bixbyite-structure In₂O₃(111) fluorinated to 3.4 F per nm², reaction InCl2* + F* + HCl(g) → InCl3* + HF(g) at a top In atom (originally bonded to 3 O and 3 F), 1.78 nm² cell
functional: RPBE//r²SCAN+rVV10
remark: not checked against measurements; a state may be metastable
reaction energy for uptake of the ligand: -0.08 eV